compound & space group & case & functional & remark & result \\
\hline
SrPbAsI & No. 25 & under an applied pressure of 1 GPa & LDA & doubtful: the gap is so narrow that the bands may be crossed or inverted & calculated smallest direct gap 0.933 eV \\
LiAgB2Si2 & P-3m1 & - & GGA-PBE & - & lattice constant a 3.436 Å; lattice constant c 8.008 Å; density 3.905 g/cm³; mean distance to the nearest neighbour 2.253 Å \\
ScTaSnAs & No. 59 & - & r²SCAN & - & density of states within about 0.2 eV of the Fermi level 0.606 states/eV per atom \\
SrSc2NbO6 & R32 & at 4.5 GPa & GGA-PBE & - & density of states at the Fermi level 0.660 states/eV per atom \\
ordered MoS$_{1.75}$Se$_{0.25}$ & No. 156 & under biaxial strain of -3% in the (0001) plane & GFN1-xTB (tight binding) & doubtful: it relaxed to a cell whose proportions differ from the given one's by over 8% & energy relative to the unstrained cell 19.62 meV/atom; mean in-plane stress, positive in tension -6.083 GPa \\
CrO$_{3}$ & No. 40 & - & optB88-vdW & doubtful & hole mass (harmonic mean over directions) 2.219 m_e \\
CsPbFBr$_{2}$ & No. 123 & - & PBE0@PBE & - & calculated band gap 3.0 eV \\
Pb2Zr2SSe5 & Amm2 & on the lattice of Ba2Zr2SSe5 & GGA-PBE & - & mean distance to the nearest neighbour 2.670 Å; mean distance from the Pb site to its 12 nearest neighbours 3.665 Å \\
Pt$_{3}$Zn$_{3}$AlSi & No. 38 & - & GGA-PBE & - & volume 15 Å³ per atom \\
ordered GaP$_{0.8}$As$_{0.2}$ & No. 160 & -1.6% [1-100] uniaxial strain & GGA-PBEsol & - & volume 20 Å³ per atom \\
ordered Ga$_{0.5}$Al$_{0.5}$P & No. 160 & under biaxial strain of -1.5% in the (0001) plane & SevenNet-0 (machine-learned potential) & - & volume 21 Å³ per atom \\
ZnAl$_{2}$GeO$_{6}$ & No. 187 & under an applied pressure of 3 GPa & rev-vdW-DF2 & - & volume 10 Å³ per atom \\
Ag$_{2}$BiAsS$_{4}$ & No. 12 & - & GGA-PBE & doubtful: it includes the strain energy of another functional's geometry & energy of formation -0.1 eV per atom \\
SrNb$_{2}$C$_{2}$ & No. 10 & under biaxial strain of -3% in the (001) plane & PET-OMat-S (machine-learned potential) & - & volume 17 Å³ per atom \\
HfZr2GeO8 & P-4m2 & - & SevenNet-0 (machine-learned potential) & - & volume 11 Å³ per atom \\
PrYO2F2 & R3m & - & SevenNet-0 (machine-learned potential) & - & shear modulus (Hill average) 54.04 GPa; Young's modulus (Hill average) 140.5 GPa; elastic constant C11 193.8 GPa; elastic constant C12 88.62 GPa; elastic constant C13 80.12 GPa; elastic constant C33 172.1 GPa \\
ordered Zr$_{0.5}$Ti$_{0.5}$Si & No. 11 & under biaxial strain of +0.5% in the (100) plane & PET-OMat-S (machine-learned potential) & - & energy relative to the unstrained cell 0.747 meV/atom; mean in-plane stress, positive in tension 1.439 GPa \\
Fe$_{2}$S$_{3}$ & No. 167 & - & revTPSS & doubtful & density of states within about 0.2 eV of the Fermi level 0.310 states/eV per atom \\
Cd2Hg2SeSTe2 & Pmm2 & -0.75% biaxial strain in the (010) plane & PET-MAD-S 1.6 (machine-learned potential) & - & energy relative to the unstrained cell 0.817 meV/atom; mean in-plane stress, positive in tension -0.544 GPa \\
ordered Mg$_{0.5}$Cd$_{0.5}$S & No. 156 & under an applied pressure of 4 GPa & LDA & - & change in volume -5.384 % \\
SnBi$_{4}$Te$_{7}$ & No. 164 & under biaxial strain of +2.4% in the (0001) plane & vdW-DF-C09 & doubtful: the gap is so narrow that the bands may be inverted & mean electron mass 0.11 electron masses \\
γ-InSe & - & under biaxial strain of +1% in the (0001) plane & rVV10 & - & energy relative to the unstrained cell 1.315 meV/atom; mean in-plane stress, positive in tension 0.672 GPa \\
AlTaO$_{4}$ & No. 7 & - & GGA-PBE & - & calculated band gap 3.3 eV \\
LiPbN & No. 131 & - & PET-MAD-S 1.6 (machine-learned potential) & - & volume 17 Å³ per atom \\
Zn2Cd4Se3Te3 & P3m1 & - & GGA-PBEsol & - & volume 29 Å³ per atom \\
ordered WSe$_{1.5}$Te$_{0.5}$ & No. 31 & - & LDA & doubtful & hole mass (harmonic mean over directions) 0.946 m_e \\
Ba2SrSi6N2O12 & P3 & at 6 GPa & GGA-PBEsol & - & hole mass (harmonic mean over directions) 1.962 m_e \\
CuPt-ordered InP$_{0.5}$As$_{0.5}$ & - & under biaxial strain of +1% in the (0001) plane & GGA-PBEsol & without LO-TO splitting & top optical phonon 300 cm⁻¹ \\
ordered In$_{0.5}$Ga$_{0.25}$Al$_{0.25}$P & No. 160 & +2.4% [11-20] uniaxial strain & GGA-PBE & - & mean electron mass 0.09 electron masses \\
La$_{2}$Sn & No. 194 & - & PET-OMat-S (machine-learned potential) & without LO-TO splitting & top optical phonon 132 cm⁻¹ \\
CuIn$_{2}$ & No. 12 & - & LAK & doubtful: it includes the strain energy of another functional's geometry & energy of formation 0.1 eV per atom \\
Mg$_{3}$BiPAs$_{2}$ & No. 187 & - & r²SCAN & - & volume 30 Å³ per atom \\